First-principles data

Calculations on the (100) surface of V4Pd (Fmmm) (10.7 Å film) with HSEsol (remark: doubtful: it includes the strain energy of another functional's geometry) yield a γ_surf of 2.7 J m⁻². Calculations on a (110) slab of Ag2Al4Cu (Imm2, No. 44) (11.3-Å-thick slab) with r²SCAN yield a γ_surf of 0.7 J m⁻². Calculations on the (10-11) surface of ThSi2 (P6/mmm) (10.7 Å film) with r²SCAN yield a γ_surf of 1.0 J m⁻². With r²SCAN, we obtain for a (100) slab of Ba2Cu4Zn5 (C2/m, No. 12) (10.2-Å-thick slab) a γ_surf of 1.0 J m⁻². Calculations on a (100) slab of BaCrS2 (P4/nmm, No. 129) (4.5-Å-thick slab) with HSE06 (remark: doubtful: it includes the strain energy of another functional's geometry) yield a γ_surf of 0.5 J m⁻². Calculations on a (10-10) slab of Bi5GePt3 (P31m, No. 157) (22.7-Å-thick slab) with AM05 (remark: doubtful: it includes the strain energy of another functional's geometry) yield a γ_surf of 0.8 J m⁻². With WC, we obtain for the (110) surface of In3Te (P4/mmm) (13.9 Å film) (remark: doubtful: it includes the strain energy of another functional's geometry) a γ_surf of 0.3 J m⁻². Calculations on a (11-20) slab of AsC2InV4 (P-6m2, No. 187) (7.6-Å-thick slab) with HSE06 (remark: doubtful: it includes the strain energy of another functional's geometry) yield a γ_surf of 2.4 J m⁻². With PBEsol, we obtain for a (110) slab of BiNiZr (F-43m, No. 216) (8.8-Å-thick slab) a γ_surf of 1.0 J m⁻². Calculations on the (110) surface of Ta8Ir (I4/mmm) (13.7 Å film) with PET-OMAD-S (machine-learned potential) yield a γ_surf of 2.9 J m⁻². Calculations on a (10-10) slab of α2-AlTi3 (19.7-Å-thick slab) with EAM (force field) yield a γ_surf of 1.4 J m⁻². Calculations on a (001) slab of NaO4S (P-1, No. 2) (5.8-Å-thick slab) with HSE06 yield a γ_surf of 0.2 J m⁻². With r²SCAN, we obtain for a (110) slab of IrMgSc2 (P4/mmm, No. 123) (8.8-Å-thick slab) a γ_surf of 1.2 J m⁻². With WC, we obtain for a (0001) slab of AuBi8Ni3 (R-3, No. 148) (11.2-Å-thick slab) (remark: doubtful: it includes the strain energy of another functional's geometry) a γ_surf of 1.0 J m⁻². Calculations on a (110) slab of ordered Hf0.25Zr0.25Ti0.5N (P4mm, No. 99) (8.8-Å-thick slab) with LDA (remark: doubtful: it includes the strain energy of another functional's geometry) yield a γ_surf of 1.8 J m⁻². With HISS, we obtain for a (110) slab of FeSi (Pm-3m, No. 221) (17.4-Å-thick slab) (remark: doubtful: it includes the strain energy of another functional's geometry) a γ_surf of 2.3 J m⁻². Calculations on a (100) slab of NiSn4 (P4/nbm, No. 125) (9.4-Å-thick slab) with MACE-MPA-0 (machine-learned potential) yield a γ_surf of 0.6 J m⁻². With PBEsol, we obtain for a (010) slab of Al2Ca3Si2 (Immm, No. 71) (8.9-Å-thick slab) a γ_surf of 1.0 J m⁻². Calculations on a (110) slab of ordered Ta0.5Nb0.5Ge2 (C2/m, No. 12) (9.4-Å-thick slab) with HSE06 (remark: doubtful: it includes the strain energy of another functional's geometry) yield a γ_surf of 1.8 J m⁻². With mBEEF, we obtain for a (101) slab of Fe5Si (P4/mmm, No. 123) (10.6-Å-thick slab) (remark: doubtful: it includes the strain energy of another functional's geometry) a γ_surf of 2.2 J m⁻². Calculations on a (11-20) slab of AlCZr2 (R-3m, No. 166) (6.6-Å-thick slab) with HSEsol (remark: doubtful: it includes the strain energy of another functional's geometry) yield a γ_surf of 2.4 J m⁻². With OFR2, we obtain for a (110) slab of BaPdZn2 (Cmcm, No. 63) (11.8-Å-thick slab) (remark: doubtful: it includes the strain energy of another functional's geometry) a γ_surf of 0.8 J m⁻². With PET-OMat-S (machine-learned potential), we obtain for a (11-20) slab of RuV2 (P-3m1, No. 164) (10.3-Å-thick slab) a γ_surf of 2.6 J m⁻². With HSE06, we obtain for a (10-10) slab of Al3Ca3IrSi2 (P-62m, No. 189) (17.8-Å-thick slab) (remark: doubtful: it includes the strain energy of another functional's geometry) a γ_surf of 1.1 J m⁻².